Calculated properties

We ran HSE06 ΔSCF on r2SCAN geometries on a missing Sn atom in rutile tin(IV) oxide (charge -4, atom: Sn with 6 O at 1.95 to 2.15 Å, 3.1 Å from the defect) (remark: such values missed their lab check, which had only other elements) and found that its Sn 3d core-level shift relative to the perfect crystal is -1.99 eV.